{"formula": "reduced-density amorphous InGaZnO₄ (ρ = 5.24 g cm⁻³)", "case": "O atom (bonded to 2 Ga and 1 Zn; 3.05 Å from the defect) at interstitial H (charge -1; as H on metal; nearest metals Zn at 1.7 Å, Zn at 1.8 Å, Zn at 3.5 Å, Ga at 3.6 Å and In at 3.7 Å)", "xc": "r2SCAN", "remark": "such values missed their lab check; a learned potential made the glass; usually not the lowest form at this charge; includes a lasting rearrangement of the glass", "quadrupole coupling C_Q of ¹⁷O [MHz]": 3.81, "field-gradient asymmetry η": 0.66}